AlInTe3 [Cc] / r2SCAN / static dielectric constant 11.2
SrBrO4Cl [Cm] / r2SCAN / static dielectric constant 7.5